DFT results

C₆Al₂Cl₁₀N₂S₄ (space group P1̄), uniaxial [001] strain of +2%, laterally clamped; r2SCAN+D3(BJ) (remark: doubtful); hole effective mass (harmonic mean over directions) 3.337 m_0
BaAg2MnTe4 (space group I222); WC; total magnetic moment per atom 0.42 μB per atom